Relaxed structures from a DFT study of Pd on Ta's site at the 1/2⟨111⟩ screw dislocation in Ta (Im-3m)

They can include metastable forms and reference structures, such as a clean host or a free molecule. Learned potentials proposed many of the starting structures, and made any amorphous part.

The defect in the dipole's cell (PdTa404), relaxed in PBEsol with the first 222 atoms held:
405
Lattice="20.1175 -20.9409 1.3583 20.1175 20.9409 -1.3583 0 0 8.5265" pbc="T T T"
Ta 20.804 17.443 -1.094
Ta 27.516 10.471 -0.531
Ta 23.479 8.151 -0.363
Ta 23.48 12.792 -0.355
Ta 19.458 5.823 -0.274
Ta 19.456 10.471 -0.34
Ta 19.476 1.164 -0.065
Ta 19.476 19.778 -0.01
Ta 15.485 -1.178 0.117
Ta 10.098 3.543 0.249
Ta 4.705 -1.177 0.336
Ta 30.211 5.833 0.265
Ta 11.452 -3.509 0.509
Ta 26.17 8.152 0.489
Ta 26.17 12.791 0.496
Ta 11.443 -8.153 0.598
Ta 18.118 8.146 0.607
Ta 22.138 10.472 0.596
Ta 8.746 1.156 0.714
Ta 4.737 3.485 0.741
Ta 22.137 5.828 0.661
Ta 22.138 15.115 0.682
Ta 18.129 3.491 0.756
Ta 7.401 -5.836 0.891
Ta 14.124 1.143 0.868
Ta 18.154 -1.172 1.024
Ta 32.905 5.837 1.008
Ta 18.167 -15.114 1.217
Ta 3.366 -3.504 1.169
Ta 7.351 -1.213 1.179
Ta 18.167 -10.471 1.303
Ta 14.141 -3.52 1.258
Ta 28.863 8.154 1.301
Ta 14.135 -12.79 1.402
Ta 14.135 -8.151 1.41
Ta 3.385 1.16 1.489
Ta 12.771 3.489 1.484
Ta 24.823 5.833 1.543
Ta 24.824 10.471 1.48
Ta 10.094 -10.47 1.628
Ta 10.095 -5.832 1.634
Ta 10.096 -1.192 1.639
Ta 16.785 5.818 1.579
Ta 20.797 8.15 1.568
Ta 20.796 12.794 1.581
Ta 24.825 15.109 1.56
Ta 20.803 3.499 1.711
Ta 20.804 17.443 1.748
Ta 16.803 1.158 1.829
Ta 20.829 -19.777 1.908
Ta 7.421 3.49 1.853
Ta 6.049 -3.521 2.023
Ta 16.822 -17.436 2.087
Ta 20.845 -15.119 2.147
Ta 16.823 -3.507 2.117
Ta 12.84 -1.213 2.105
Ta 31.56 8.154 2.078
Ta 16.825 -12.791 2.253
Ta 16.826 -8.151 2.261
Ta 2.035 -1.172 2.281
Ta 27.516 10.471 2.311
Ta 12.789 -10.47 2.43
Ta 12.789 -5.837 2.379
Ta 6.066 1.143 2.444
Ta 27.517 5.838 2.362
Ta 38.271 1.172 2.46
Ta 23.479 8.151 2.48
Ta 19.456 10.471 2.502
Ta 23.48 12.792 2.488
Ta 11.444 1.152 2.59
Ta 15.453 3.483 2.594
Ta 19.458 5.823 2.568
Ta 8.746 -8.153 2.663
Ta 8.739 -3.509 2.764
Ta 19.476 1.164 2.777
Ta 19.476 19.778 2.833
Ta 19.501 -17.442 2.993
Ta 15.485 -1.178 2.959
Ta 10.098 3.543 3.091
Ta 30.211 5.833 3.107
Ta 15.48 -15.108 3.181
Ta 19.509 -12.793 3.16
Ta 15.482 -5.833 3.197
Ta 4.705 -1.177 3.178
Ta 15.481 -10.47 3.261
Ta 26.17 8.152 3.331
Ta 26.17 12.791 3.339
Ta 11.443 -8.153 3.44
Ta 11.452 -3.509 3.352
Ta 18.118 8.146 3.449
Ta 22.138 10.472 3.438
Ta 22.137 5.828 3.503
Ta 22.138 15.115 3.524
Ta 8.746 1.156 3.556
Ta 4.737 3.485 3.583
Ta 18.129 3.491 3.598
Ta 7.401 -5.836 3.733
Ta 14.124 1.143 3.71
Ta 32.905 5.837 3.85
Ta 22.175 -17.45 3.944
Ta 18.154 -1.172 3.866
Ta 3.366 -3.504 4.011
Ta 7.351 -1.213 4.021
Ta 18.167 -15.114 4.059
Ta 18.167 -10.471 4.145
Ta 14.141 -3.52 4.1
Ta 28.863 8.154 4.143
Ta 14.135 -12.79 4.245
Ta 14.135 -8.151 4.252
Ta 3.385 1.16 4.331
Ta 12.771 3.489 4.326
Ta 24.824 10.471 4.322
Ta 16.785 5.818 4.422
Ta 24.823 5.833 4.386
Ta 20.797 8.15 4.41
Ta 20.796 12.794 4.423
Ta 24.825 15.109 4.402
Ta 10.094 -10.47 4.47
Ta 10.095 -5.832 4.476
Ta 10.096 -1.192 4.481
Ta 20.803 3.499 4.553
Ta 20.804 17.443 4.59
Ta 16.803 1.158 4.671
Ta 7.421 3.49 4.695
Ta 20.829 -19.777 4.751
Ta 16.822 -17.436 4.93
Ta 6.049 -3.521 4.865
Ta 12.84 -1.213 4.947
Ta 31.56 8.154 4.92
Ta 20.845 -15.119 4.989
Ta 16.823 -3.507 4.959
Ta 16.824 -12.791 5.095
Ta 16.826 -8.151 5.103
Ta 2.035 -1.172 5.123
Ta 12.789 -5.837 5.221
Ta 27.517 5.837 5.204
Ta 27.516 10.471 5.153
Ta 12.789 -10.47 5.272
Ta 6.066 1.143 5.286
Ta 38.271 1.172 5.302
Ta 23.479 8.151 5.322
Ta 19.456 10.471 5.344
Ta 23.48 12.792 5.33
Ta 11.444 1.152 5.432
Ta 15.453 3.483 5.436
Ta 19.458 5.823 5.41
Ta 8.746 -8.153 5.505
Ta 8.739 -3.509 5.606
Ta 19.476 1.164 5.619
Ta 19.476 19.778 5.675
Ta 19.501 -17.442 5.835
Ta 15.485 -1.178 5.801
Ta 10.098 3.543 5.934
Ta 30.211 5.833 5.949
Ta 15.48 -15.108 6.023
Ta 19.509 -12.793 6.002
Ta 15.482 -5.833 6.039
Ta 4.705 -1.177 6.02
Ta 15.481 -10.47 6.103
Ta 11.452 -3.509 6.194
Ta 26.17 8.152 6.173
Ta 26.17 12.791 6.181
Ta 11.443 -8.153 6.282
Ta 22.137 5.828 6.345
Ta 18.118 8.146 6.291
Ta 22.138 10.472 6.28
Ta 8.746 1.156 6.398
Ta 4.736 3.485 6.425
Ta 18.129 3.491 6.441
Ta 22.138 15.115 6.365
Ta 7.401 -5.836 6.575
Ta 14.124 1.143 6.553
Ta 18.154 -1.172 6.708
Ta 32.905 5.837 6.692
Ta 22.175 -17.45 6.786
Ta 18.167 -15.114 6.901
Ta 3.366 -3.504 6.854
Ta 14.141 -3.52 6.942
Ta 7.351 -1.213 6.863
Ta 18.167 -10.471 6.987
Ta 28.863 8.154 6.985
Ta 14.135 -12.79 7.087
Ta 14.135 -8.151 7.094
Ta 3.385 1.16 7.173
Ta 12.771 3.489 7.168
Ta 24.823 5.833 7.227
Ta 24.824 10.471 7.163
Ta 24.825 15.109 7.244
Ta 10.094 -10.47 7.313
Ta 10.095 -5.832 7.318
Ta 10.096 -1.192 7.323
Ta 16.785 5.818 7.263
Ta 20.797 8.15 7.252
Ta 20.796 12.794 7.264
Ta 20.803 3.499 7.395
Ta 16.803 1.158 7.513
Ta 7.421 3.49 7.536
Ta 20.829 -19.777 7.593
Ta 6.049 -3.521 7.707
Ta 16.822 -17.436 7.772
Ta 20.845 -15.119 7.831
Ta 16.823 -3.507 7.802
Ta 12.839 -1.213 7.789
Ta 31.56 8.154 7.762
Ta 16.824 -12.791 7.938
Ta 16.826 -8.151 7.946
Ta 2.035 -1.172 7.965
Ta 27.517 5.838 8.046
Ta 12.789 -10.47 8.114
Ta 12.789 -5.837 8.063
Ta 6.066 1.143 8.128
Ta 38.271 1.173 8.144
Ta 8.746 -8.153 8.347
Ta 11.444 1.152 8.274
Ta 15.453 3.483 8.277
Ta 8.739 -3.509 8.448
Ta 19.501 -17.442 8.678
Ta 19.508 -12.793 8.845
Ta 15.48 -15.108 8.865
Ta 15.481 -10.47 8.946
Ta 15.482 -5.833 8.882
Ta 22.175 -17.45 9.629
Ta 11.425 10.481 -0.602
Ta 15.443 8.145 -0.407
Ta 15.44 12.799 -0.392
Ta 23.483 3.507 -0.218
Ta 19.458 15.121 -0.249
Ta 34.256 3.52 -0.124
Ta 6.075 5.816 -0.018
Ta 30.208 1.192 0.263
Ta 10.093 8.15 0.266
Ta 27.536 -3.502 0.415
Ta 36.917 -1.161 0.407
Ta 27.529 -8.157 0.542
Ta 14.114 5.817 0.529
Ta 14.101 10.472 0.478
Ta 26.166 3.519 0.64
Ta 18.118 12.797 0.619
Ta 32.954 1.21 0.723
Ta 31.556 -5.833 0.806
Ta 18.128 17.452 0.795
Ta 22.155 1.171 0.875
Ta 26.187 -1.149 1.04
Ta 22.184 -3.492 1.143
Ta 31.55 -1.176 1.142
Ta 8.749 5.827 1.104
Ta 18.172 -5.827 1.239
Ta 35.564 -3.486 1.152
Ta 22.189 -12.795 1.278
Ta 22.194 -8.141 1.291
Ta 26.201 -10.469 1.424
Ta 26.198 -5.818 1.372
Ta 28.853 3.51 1.39
Ta 12.77 8.145 1.369
Ta 12.764 12.802 1.379
Ta 16.777 10.474 1.514
Ta 30.216 -8.159 1.644
Ta 35.599 1.176 1.561
Ta 16.782 15.125 1.603
Ta 30.209 -3.534 1.66
Ta 24.825 1.176 1.783
Ta 34.228 -5.816 1.916
Ta 20.833 -1.165 1.964
Ta 31.566 3.508 1.978
Ta 24.869 -3.491 2.143
Ta 20.852 -10.469 2.238
Ta 20.85 -5.821 2.175
Ta 28.858 -1.17 2.179
Ta 11.434 10.466 2.249
Ta 24.864 -12.796 2.292
Ta 24.874 -8.137 2.301
Ta 34.229 -1.148 2.287
Ta 11.441 5.825 2.25
Ta 15.444 8.144 2.435
Ta 15.438 12.801 2.449
Ta 28.873 -10.46 2.5
Ta 28.871 -5.826 2.491
Ta 27.468 1.214 2.633
Ta 23.483 3.507 2.623
Ta 19.459 15.12 2.592
Ta 34.256 3.52 2.718
Ta 6.075 5.815 2.825
Ta 32.88 -3.502 2.884
Ta 23.507 -1.16 2.912
Ta 19.504 -3.498 3.031
Ta 23.52 -15.123 3.134
Ta 30.207 1.193 3.105
Ta 10.093 8.149 3.107
Ta 23.528 -10.467 3.226
Ta 19.51 -8.149 3.173
Ta 23.519 -5.816 3.169
Ta 27.541 -3.505 3.25
Ta 36.918 -1.16 3.249
Ta 14.104 10.474 3.32
Ta 27.536 -12.793 3.363
Ta 27.543 -8.131 3.374
Ta 14.114 5.816 3.372
Ta 26.166 3.522 3.482
Ta 18.117 12.797 3.462
Ta 32.955 1.214 3.566
Ta 18.129 17.452 3.637
Ta 31.546 -5.826 3.651
Ta 22.151 1.172 3.717
Ta 26.184 -1.14 3.88
Ta 8.749 5.828 3.947
Ta 22.184 -3.49 3.985
Ta 35.563 -3.485 3.996
Ta 31.552 -1.163 3.991
Ta 22.187 -12.795 4.121
Ta 22.194 -8.142 4.135
Ta 18.17 -5.827 4.081
Ta 26.203 -5.812 4.203
Ta 28.855 3.511 4.232
Ta 12.77 8.148 4.208
Ta 12.759 12.803 4.231
Ta 26.198 -10.473 4.261
Ta 35.601 1.177 4.405
Ta 16.777 10.472 4.356
Ta 16.783 15.126 4.446
Ta 30.204 -8.132 4.486
Ta 30.198 -3.552 4.503
Ta 24.821 1.179 4.621
Ta 34.233 -5.815 4.753
Ta 20.832 -1.165 4.807
Ta 31.568 3.51 4.821
Ta 20.852 -5.821 5.017
Ta 24.857 -3.489 4.99
Ta 28.867 -1.161 5.022
Ta 24.864 -12.797 5.132
Ta 20.852 -10.468 5.081
Ta 34.233 -1.148 5.129
Ta 11.441 5.826 5.092
Ta 11.43 10.472 5.086
Ta 24.872 -8.133 5.152
Ta 28.877 -10.458 5.347
Ta 28.86 -5.826 5.337
Ta 15.442 8.143 5.278
Ta 15.439 12.802 5.292
Ta 19.457 15.121 5.435
Ta 27.466 1.212 5.474
Ta 23.483 3.505 5.467
Ta 34.257 3.521 5.561
Ta 32.873 -3.501 5.729
Ta 6.076 5.817 5.667
Ta 23.509 -1.16 5.754
Ta 19.504 -3.498 5.874
Ta 30.205 1.197 5.948
Ta 23.521 -15.122 5.977
Ta 19.51 -8.148 6.016
Ta 23.526 -5.816 6.005
Ta 10.093 8.149 5.951
Ta 23.531 -10.467 6.069
Ta 27.527 -3.476 6.088
Ta 36.917 -1.16 6.092
Ta 27.536 -12.791 6.205
Ta 27.533 -8.154 6.216
Ta 14.114 5.815 6.213
Ta 14.104 10.473 6.162
Ta 26.166 3.52 6.325
Ta 18.116 12.797 6.304
Ta 32.952 1.21 6.406
Ta 31.549 -5.829 6.483
Ta 18.126 17.451 6.48
Ta 22.152 1.171 6.56
Ta 26.193 -1.153 6.728
Ta 22.184 -3.49 6.829
Ta 35.562 -3.487 6.838
Ta 31.551 -1.167 6.825
Ta 8.749 5.827 6.788
Ta 18.17 -5.827 6.923
Ta 22.188 -12.793 6.963
Ta 22.192 -8.144 6.976
Ta 26.202 -5.816 7.05
Ta 26.206 -10.458 7.112
Ta 28.853 3.51 7.075
Ta 12.771 8.147 7.054
Ta 12.758 12.802 7.067
Ta 35.599 1.176 7.247
Ta 16.777 10.472 7.197
Ta 30.216 -8.156 7.319
Ta 30.211 -3.551 7.339
Ta 16.779 15.124 7.286
Ta 24.822 1.176 7.465
Ta 34.212 -5.816 7.599
Ta 20.832 -1.165 7.649
Ta 31.566 3.508 7.663
Ta 24.874 -3.494 7.831
Ta 20.852 -10.469 7.923
Ta 20.855 -5.822 7.861
Ta 28.871 -1.177 7.871
Ta 11.44 5.827 7.934
Ta 24.864 -12.796 7.973
Ta 24.877 -8.134 7.991
Ta 34.232 -1.148 7.97
Ta 28.875 -10.456 8.187
Pd 28.868 -5.855 8.183
Ta 27.469 1.207 8.318
Ta 32.868 -3.505 8.57
Ta 23.508 -1.163 8.598
Ta 19.506 -3.499 8.715
Ta 23.52 -15.124 8.819
Ta 23.539 -5.816 8.846
Ta 23.527 -10.468 8.912
Ta 19.512 -8.148 8.857
Ta 27.536 -12.794 9.046

The defect in the dipole's cell (PdTa404), relaxed in PBEsol with the first 222 atoms held:
405
Lattice="20.1175 -20.9409 1.3583 20.1175 20.9409 -1.3583 0 0 8.5265" pbc="T T T"
Ta 11.43 10.471 -0.601
Ta 15.443 8.143 -0.408
Ta 23.479 8.151 -0.363
Ta 23.48 12.792 -0.355
Ta 19.458 5.823 -0.274
Ta 19.456 10.471 -0.34
Ta 19.476 1.164 -0.065
Ta 6.075 5.815 -0.018
Ta 15.485 -1.178 0.117
Ta 10.098 3.543 0.249
Ta 4.705 -1.177 0.336
Ta 10.095 8.146 0.263
Ta 11.452 -3.509 0.509
Ta 14.115 5.815 0.529
Ta 14.104 10.471 0.475
Ta 26.17 12.791 0.496
Ta 11.443 -8.153 0.598
Ta 18.118 8.146 0.607
Ta 22.138 10.472 0.596
Ta 8.746 1.156 0.714
Ta 4.737 3.485 0.741
Ta 22.137 5.828 0.661
Ta 22.138 15.115 0.682
Ta 18.129 3.491 0.756
Ta 7.401 -5.836 0.891
Ta 14.124 1.143 0.868
Ta 18.154 -1.172 1.024
Ta 22.176 -3.49 1.143
Ta 8.749 5.826 1.104
Ta 18.168 -5.827 1.238
Ta 3.366 -3.504 1.169
Ta 7.351 -1.213 1.179
Ta 22.187 -12.796 1.279
Ta 22.187 -8.145 1.292
Ta 14.141 -3.52 1.258
Ta 26.201 -10.47 1.424
Ta 14.135 -8.151 1.41
Ta 12.771 8.145 1.365
Ta 12.771 3.489 1.484
Ta 16.779 10.472 1.513
Ta 24.824 10.471 1.48
Ta 10.095 -5.832 1.634
Ta 10.096 -1.192 1.639
Ta 16.785 5.818 1.579
Ta 20.797 8.15 1.568
Ta 20.796 12.794 1.581
Ta 24.825 15.109 1.56
Ta 20.803 3.499 1.711
Ta 16.803 1.158 1.829
Ta 7.421 3.49 1.853
Ta 6.049 -3.521 2.023
Ta 20.829 -1.164 1.964
Ta 16.823 -3.507 2.117
Ta 12.84 -1.213 2.105
Ta 20.849 -10.471 2.239
Ta 20.847 -5.822 2.173
Ta 11.442 5.825 2.249
Ta 11.43 10.471 2.241
Ta 24.862 -12.799 2.291
Ta 16.826 -8.151 2.261
Ta 24.862 -8.143 2.306
Ta 12.789 -5.837 2.379
Ta 6.066 1.143 2.444
Ta 15.443 8.143 2.435
Ta 28.875 -10.47 2.5
Ta 23.479 8.151 2.48
Ta 19.456 10.471 2.502
Ta 23.48 12.792 2.488
Ta 11.444 1.152 2.59
Ta 15.453 3.483 2.594
Ta 19.458 5.823 2.568
Ta 8.746 -8.153 2.663
Ta 8.739 -3.509 2.764
Ta 19.476 1.164 2.777
Ta 6.075 5.815 2.825
Ta 19.502 -3.498 3.03
Ta 15.485 -1.178 2.959
Ta 23.519 -15.124 3.134
Ta 10.098 3.543 3.091
Ta 10.095 8.146 3.105
Ta 23.526 -10.471 3.228
Ta 19.508 -8.149 3.173
Ta 15.482 -5.833 3.197
Ta 23.52 -5.817 3.162
Ta 4.705 -1.177 3.178
Ta 14.104 10.471 3.317
Ta 26.17 12.791 3.339
Ta 27.534 -12.796 3.361
Ta 11.443 -8.153 3.44
Ta 11.452 -3.509 3.352
Ta 14.115 5.815 3.371
Ta 18.118 8.146 3.449
Ta 22.138 10.472 3.438
Ta 22.137 5.828 3.503
Ta 22.138 15.115 3.524
Ta 8.746 1.156 3.556
Ta 4.737 3.485 3.583
Ta 18.129 3.491 3.598
Ta 7.401 -5.836 3.733
Ta 14.124 1.143 3.71
Ta 18.154 -1.172 3.866
Ta 8.749 5.826 3.946
Ta 3.366 -3.504 4.011
Ta 22.176 -3.49 3.985
Ta 7.351 -1.213 4.021
Ta 22.187 -12.796 4.121
Ta 22.187 -8.145 4.134
Ta 18.168 -5.827 4.08
Ta 14.141 -3.52 4.1
Ta 12.771 8.145 4.207
Ta 26.201 -10.47 4.266
Ta 14.135 -8.151 4.252
Ta 12.771 3.489 4.326
Ta 24.824 10.471 4.322
Ta 16.785 5.818 4.422
Ta 20.797 8.15 4.41
Ta 16.779 10.472 4.355
Ta 20.796 12.794 4.423
Ta 24.825 15.109 4.402
Ta 10.095 -5.832 4.476
Ta 10.096 -1.192 4.481
Ta 20.803 3.499 4.553
Ta 16.803 1.158 4.671
Ta 7.421 3.49 4.695
Ta 20.829 -1.164 4.806
Ta 6.049 -3.521 4.865
Ta 12.84 -1.213 4.947
Ta 20.846 -5.822 5.015
Ta 16.823 -3.507 4.959
Ta 24.862 -12.799 5.134
Ta 20.849 -10.471 5.081
Ta 16.826 -8.151 5.103
Ta 24.862 -8.143 5.149
Ta 11.441 5.825 5.091
Ta 11.43 10.471 5.083
Ta 12.789 -5.837 5.221
Ta 28.875 -10.47 5.342
Ta 6.066 1.143 5.286
Ta 15.443 8.143 5.277
Ta 23.479 8.151 5.322
Ta 19.456 10.471 5.344
Ta 23.48 12.792 5.33
Ta 11.444 1.152 5.432
Ta 15.453 3.483 5.436
Ta 19.458 5.823 5.41
Ta 8.746 -8.153 5.505
Ta 8.739 -3.509 5.606
Ta 19.476 1.164 5.619
Ta 6.075 5.815 5.667
Ta 15.485 -1.178 5.801
Ta 19.502 -3.498 5.872
Ta 10.098 3.543 5.934
Ta 10.094 8.146 5.947
Ta 23.519 -15.124 5.976
Ta 19.508 -8.149 6.015
Ta 15.482 -5.833 6.039
Ta 23.52 -5.817 6.004
Ta 4.705 -1.177 6.02
Ta 23.526 -10.471 6.07
Ta 27.534 -12.796 6.204
Ta 11.452 -3.509 6.194
Ta 14.115 5.815 6.213
Ta 14.104 10.471 6.159
Ta 26.17 12.791 6.181
Ta 11.443 -8.153 6.282
Ta 22.137 5.828 6.345
Ta 18.118 8.146 6.291
Ta 22.138 10.472 6.28
Ta 8.746 1.156 6.398
Ta 4.736 3.485 6.425
Ta 18.129 3.491 6.441
Ta 22.138 15.115 6.365
Ta 7.401 -5.836 6.575
Ta 14.124 1.143 6.553
Ta 18.154 -1.172 6.708
Ta 22.176 -3.49 6.827
Ta 8.749 5.826 6.788
Ta 18.168 -5.827 6.922
Ta 3.366 -3.504 6.854
Ta 14.141 -3.52 6.942
Ta 7.351 -1.213 6.863
Ta 22.187 -12.796 6.963
Ta 22.187 -8.145 6.976
Ta 12.771 8.145 7.049
Ta 26.201 -10.47 7.108
Ta 14.135 -8.151 7.094
Ta 12.771 3.489 7.168
Ta 16.779 10.472 7.197
Ta 24.824 10.471 7.163
Ta 24.825 15.109 7.244
Ta 10.095 -5.832 7.318
Ta 10.096 -1.192 7.323
Ta 16.785 5.818 7.263
Ta 20.797 8.15 7.252
Ta 20.796 12.794 7.264
Ta 20.803 3.499 7.395
Ta 16.803 1.158 7.513
Ta 7.421 3.49 7.536
Ta 20.829 -1.164 7.649
Ta 6.049 -3.521 7.707
Ta 16.823 -3.507 7.802
Ta 12.839 -1.213 7.789
Ta 20.849 -10.471 7.924
Ta 16.826 -8.151 7.946
Ta 20.847 -5.822 7.858
Ta 11.442 5.825 7.933
Ta 24.862 -12.799 7.976
Ta 24.862 -8.143 7.991
Ta 12.789 -5.837 8.063
Ta 6.066 1.143 8.128
Ta 28.875 -10.47 8.185
Ta 8.746 -8.153 8.347
Ta 11.444 1.152 8.274
Ta 15.453 3.483 8.277
Ta 8.739 -3.509 8.448
Ta 19.502 -3.498 8.715
Ta 23.519 -15.124 8.819
Ta 23.52 -5.817 8.846
Ta 23.526 -10.471 8.913
Ta 19.508 -8.149 8.858
Ta 15.482 -5.833 8.882
Ta 27.534 -12.796 9.046
Ta 20.802 17.444 -1.097
Ta 27.518 10.469 -0.531
Ta 15.442 12.804 -0.395
Ta 19.457 15.123 -0.25
Ta 23.486 3.507 -0.216
Ta 34.278 3.55 -0.126
Ta 19.479 19.775 -0.012
Ta 30.259 1.214 0.334
Ta 30.223 5.811 0.274
Ta 27.546 -3.478 0.416
Ta 36.905 -1.146 0.4
Ta 27.536 -8.141 0.534
Ta 26.174 8.148 0.491
Ta 26.175 3.517 0.646
Ta 18.117 12.799 0.619
Pd 33.058 1.269 0.712
Ta 31.559 -5.814 0.79
Ta 18.12 17.457 0.793
Ta 22.154 1.172 0.875
Ta 26.195 -1.138 1.029
Ta 32.908 5.816 1.016
Ta 35.557 -3.462 1.149
Ta 31.602 -1.122 1.116
Ta 18.167 -15.114 1.218
Ta 18.168 -10.472 1.304
Ta 28.869 8.149 1.301
Ta 14.133 -12.786 1.404
Ta 26.196 -5.81 1.37
Ta 28.87 3.505 1.41
Ta 12.771 12.8 1.376
Ta 3.385 1.16 1.488
Ta 24.825 5.833 1.545
Ta 10.096 -10.473 1.63
Ta 30.213 -8.141 1.634
Ta 30.226 -3.515 1.644
Ta 35.636 1.181 1.561
Ta 16.785 15.127 1.604
Ta 20.8 17.444 1.745
Ta 24.822 1.178 1.784
Ta 20.829 -19.779 1.902
Ta 34.231 -5.806 1.911
Ta 31.576 3.48 2.002
Ta 16.815 -17.441 2.086
Ta 20.843 -15.121 2.147
Ta 24.857 -3.482 2.146
Ta 28.895 -1.136 2.139
Ta 31.559 8.146 2.081
Ta 16.823 -12.791 2.258
Ta 2.035 -1.172 2.279
Ta 34.241 -1.126 2.285
Ta 27.517 10.469 2.312
Ta 12.789 -10.473 2.432
Ta 27.521 5.835 2.365
Ta 15.442 12.801 2.447
Ta 28.871 -5.814 2.488
Ta 38.279 1.172 2.462
Ta 27.45 1.212 2.642
Ta 23.482 3.509 2.624
Ta 19.458 15.121 2.593
Ta 34.272 3.529 2.73
Ta 19.473 19.775 2.83
Ta 32.892 -3.473 2.865
Ta 23.503 -1.159 2.913
Ta 19.502 -17.442 2.992
Ta 30.212 5.824 3.117
Ta 15.475 -15.115 3.175
Ta 19.508 -12.795 3.161
Ta 36.903 -1.146 3.237
Ta 30.133 1.196 3.202
Ta 15.479 -10.472 3.262
Ta 27.541 -3.482 3.253
Ta 26.171 8.151 3.332
Ta 27.536 -8.141 3.375
Ta 32.914 1.213 3.526
Ta 26.163 3.524 3.49
Ta 18.118 12.798 3.462
Ta 31.557 -5.822 3.63
Ta 18.122 17.456 3.636
Ta 22.153 1.172 3.718
Ta 22.174 -17.45 3.943
Ta 31.544 -1.164 3.949
Ta 26.179 -1.146 3.873
Ta 32.9 5.818 3.854
Ta 35.568 -3.485 3.997
Ta 18.163 -15.118 4.059
Ta 18.166 -10.474 4.146
Ta 28.866 8.151 4.145
Ta 14.132 -12.796 4.248
Ta 26.191 -5.815 4.21
Ta 12.771 12.796 4.219
Ta 3.385 1.16 4.329
Ta 28.845 3.524 4.257
Ta 35.57 1.178 4.388
Ta 24.822 5.834 4.388
Ta 16.785 15.129 4.446
Ta 10.093 -10.471 4.471
Ta 30.211 -8.147 4.475
Ta 30.208 -3.541 4.487
Ta 24.819 1.18 4.63
Ta 20.799 17.444 4.587
Ta 20.827 -19.779 4.749
Ta 34.229 -5.814 4.752
Ta 31.559 3.486 4.849
Ta 16.814 -17.446 4.929
Ta 31.56 8.145 4.922
Ta 20.843 -15.121 4.989
Ta 24.852 -3.483 4.989
Ta 28.855 -1.154 4.99
Ta 16.822 -12.794 5.099
Ta 2.035 -1.173 5.122
Ta 34.217 -1.138 5.107
Ta 27.516 5.836 5.211
Ta 27.517 10.47 5.153
Ta 12.787 -10.476 5.274
Ta 28.864 -5.825 5.328
Ta 38.272 1.168 5.299
Ta 15.442 12.801 5.29
Ta 19.459 15.12 5.435
Ta 27.467 1.212 5.483
Ta 23.48 3.509 5.469
Ta 34.243 3.495 5.574
Ta 32.894 -3.503 5.706
Ta 19.47 19.779 5.67
Ta 19.496 -17.445 5.836
Ta 23.502 -1.157 5.756
Ta 15.479 -15.106 6.024
Ta 19.508 -12.793 6.003
Ta 30.19 1.183 6.026
Ta 30.209 5.832 5.954
Ta 15.48 -10.47 6.104
Ta 27.531 -3.488 6.098
Ta 36.901 -1.153 6.087
Ta 27.535 -8.143 6.218
Ta 26.171 8.151 6.176
Ta 26.167 3.52 6.333
Ta 18.117 12.798 6.304
Ta 32.933 1.179 6.426
Ta 31.558 -5.828 6.472
Ta 18.124 17.455 6.477
Ta 22.155 1.172 6.561
Ta 26.189 -1.139 6.718
Ta 32.906 5.814 6.706
Ta 22.175 -17.451 6.785
Ta 35.563 -3.478 6.833
Ta 31.526 -1.221 6.775
Ta 18.163 -15.117 6.9
Ta 18.167 -10.472 6.989
Ta 28.864 8.152 6.988
Ta 14.131 -12.792 7.088
Ta 26.191 -5.812 7.053
Ta 28.871 3.507 7.099
Ta 12.771 12.799 7.062
Ta 3.382 1.159 7.172
Ta 35.613 1.187 7.232
Ta 24.826 5.832 7.231
Ta 10.094 -10.471 7.314
Ta 30.212 -8.146 7.32
Ta 30.2 -3.556 7.328
Ta 16.784 15.132 7.29
Ta 24.833 1.18 7.47
Ta 20.826 -19.778 7.589
Ta 34.23 -5.81 7.598
Ta 31.581 3.5 7.67
Ta 16.81 -17.438 7.77
Ta 20.843 -15.121 7.831
Ta 24.856 -3.48 7.832
Ta 28.891 -1.128 7.842
Ta 31.559 8.142 7.765
Ta 16.822 -12.793 7.938
Ta 2.033 -1.173 7.964
Ta 34.222 -1.12 7.954
Ta 12.788 -10.475 8.116
Ta 38.262 1.17 8.148
Ta 27.525 5.833 8.052
Ta 28.864 -5.823 8.174
Ta 27.498 1.215 8.326
Ta 32.889 -3.472 8.553
Ta 23.508 -1.156 8.596
Ta 19.496 -17.444 8.677
Ta 19.508 -12.793 8.846
Ta 15.484 -15.101 8.861
Ta 15.481 -10.471 8.947
Ta 22.173 -17.45 9.628
